Computed values

According to PET-OMAD-S (machine-learned potential), Mg2Pd3Sn2 (R3m) has a volume of 18.1 A^3/atom.
At the OFR2 level, Ag2Ga2S3Te (C2) (-0.75% biaxial strain in the (010) plane) shows a volume of 22.9 A^3/atom.
According to rVV10, ScBi2SbSe2Te4 (Pm) has a volume of 32.5 A^3/atom.
According to MACE-MPA-0 (machine-learned potential), BiNaK2 (P6_3/mmc) (-3% isotropic strain within the (0001) plane) has a volume of 39.3 A^3/atom.